First-principles data

formula, symmetry, case, functional, result
ZrF4, I41/amd, no spin, r²SCAN, compression modulus 89 GPa
RbInH2, Pnma, -, r²SCAN, atomic volume 22.4 A^3/atom